PtHgIn [#131]; GGA-PBEsol; heat of formation -0.2 eV/atom
LiBS2 [#122]; GGA-PBE; c44 57.88 GPa; VRH Poisson's ratio 0.270; longitudinal acoustic velocity (polycrystalline average) 7.352 km s⁻¹; transverse sound velocity vt of the polycrystalline aggregate 4.128 km s⁻¹; Debye temperature (elastic) 555.2 K
Ga2SeS, neutral S-on-Se antisite in a sheet, 32-atom cell; GGA-PBE; electron affinity (EA) 4.0 eV
Hf2WTiO8 [#65], substitutional Ta on the Hf site (Ta_Hf), 1 of 4 replaced; LDA (remark: doubtful: the cells may differ in a second way, such as a distortion that only some of them made, so their differences needn't come from the stated change); mean density of states in a window of roughly ±0.4 eV centred on EF 0.522 states/eV per atom
orthorhombic MgGeN2 [#33], (100) surface plane, 5.5 Å thick layer; WC (remark: doubtful: it includes the strain energy of another functional's geometry); surface energy γ 1.8 J m⁻²
ordered Ga0.25Al0.75As [#38], neutral As-site vacancy (V_As) (next to 4 Al), supercell of 32 atoms; GGA-PBEsol; average outward relaxation of the first-neighbor shell around the defect -0.293 Å; maximum host-atom displacement 0.398 Å
ScIn2GaO6 [#146], neutral In-site vacancy (V_In) (site 2 of 2), 40-atom host supercell, chemical potentials taken from the elemental phases; GGA-PBE (remark: doubtful: it includes the strain energy of another functional's geometry); defect formation energy 7.4 eV
MgHf2N3I [P4/mmm], (110) surface, 6.7 Å film; MACE-MPA-0 (machine-learned potential); surface energy γ 0.7 J m⁻²
CsKGe2I6 [#160]; r²SCAN; cell volume per atom 44 Å^3/atom
ordered Cd0.5Zn0.5Te [#156], (11-20) surface plane, 4.5 Å thick layer; PET-MAD-S 1.6 (machine-learned potential); surface energy γ 0.2 J m⁻²
Si3CGe2 [#156], neutral Ge-site vacancy (V_Ge) (site 2 of 2), 24-atom host supercell, chemical potentials taken from the elemental phases; r²SCAN (remark: doubtful: it includes the strain energy of another functional's geometry); defect formation energy 1.8 eV
RuNiAl3 [#107]; GGA-PBE (remark: doubtful: it includes the strain energy of another functional's geometry); heat of formation -0.6 eV/atom